First-principles data

## amorphous SiO2 with 4.1 OH per nm², reaction O-[C4H12NSi]* + Ru(EtCp)(dmpd) → O-Ru(EtCp)* + [C4H12NSi]dmpd (Ru(EtCp)(dmpd) = (2,4-dimethylpentadienyl)(ethylcyclopentadienyl)ruthenium) at a full inhibitor layer of bis(dimethylamino)dimethylsilane (bound by SiMe2(NMe2)2 + H* → SiC4H12N* + C2H7N; 2.1 per nm²), less one molecule per cell,, 1.45 nm² cell, gas at 10 Pa
transition-state theory on HSE06-D3(BJ)//r2SCAN+rVV10 results
remark: not checked against measurements; from a constrained structure, not a true saddle; one patch of a glass that a learned potential made; the final products' energy is unknown; the reference layer relaxed to a lower form; the slab has a lower form; with estimated vibrations
base-10 logarithm of the per-site net rate in s⁻¹ at 150 °C, assuming no competing reactions: -37.8
base-10 logarithm of the per-site net rate in s⁻¹ at 250 °C, assuming no competing reactions: -30.9
base-10 logarithm of the per-site net rate in s⁻¹ at 350 °C, assuming no competing reactions: -26.2

## pristine W(110), reaction [C5H4N]* + Mo(NtBu)2(NMe2)2 → NMe2* + [C5H4N]Mo(NtBu)2(NMe2)* (Mo(NtBu)2(NMe2)2 = bis(tert-butylimido)bis(dimethylamido)molybdenum) at a full inhibitor layer of pyridine (bound by pyridine → C5H4N* + ½ H2; 4.7 per nm²), less one molecule per cell,, supercell area 1.48 nm², p_gas = 10 Pa
transition-state theory on r2SCAN+rVV10 results
remark: not checked against measurements; the product can fall back, so it assumes a further step that takes 1 s; with estimated vibrations
base-10 logarithm of the per-site net rate in s⁻¹ at 150 °C, assuming no competing reactions: -23.8
base-10 logarithm of the per-site net rate in s⁻¹ at 250 °C, assuming no competing reactions: -23.0
base-10 logarithm of the per-site net rate in s⁻¹ at 350 °C, assuming no competing reactions: -22.4